LAK on r2SCAN geometries run on amorphous InGaZnO4 (a-InGaZnO4), Ga atom (bonded to 4 O at 1.82 to 1.86 Å), quenched structure 4, no defects (remark: such values missed their lab check; a learned potential made the glass) finished: NQCC C_Q for Ga-71 = -11.7 MHz
HSE06 on r2SCAN geometries run on amorphous Ga2O3 (a-Ga2O3), Ga atom (neighbours O at 1.86, 1.88, 2.04 and 2.16 Å; H at 1.64 Å; nearest metal Ga at 3.08 Å; 1.64 Å from the defect) at an O vacancy holding two H (charge +2; as one H on metal and a hydroxyl; the missing O was bonded to 3 Ga; nearest metals Ga at 1.8 Å, Ga at 1.8 Å, Ga at 2.6 Å, Ga at 3.1 Å and Ga at 3.5 Å) (remark: such values missed their lab check; a learned potential made the glass) finished: NQCC C_Q for Ga-71 = 15.0 MHz, asymmetry parameter of the nuclear quadrupole interaction = 0.81